Simulation summary

At the HSE level, a neutral oxygen interstitial in ordered Mg0.4Zn0.6S (I-4m2) (50-atom cell, from the pure elements) shows a ΔEf of -0.51 eV.